Computed values

| Crystal | Space group | Case | Functional | Work function [eV] |
|---|---|---|---|---|
| Co5Al6 | Immm | (101) facet | r²SCAN | 4.25 |
| Hf3Ti2Ge3 | P63/mcm | (10-11) surface | GGA-PBEsol | 3.70 |
| KMg2Au3 | Cmcm | (201) facet | r²SCAN | 3.47 |
| ullmannite-type PdSbS | - | (100) facet | r²SCAN | 4.93 |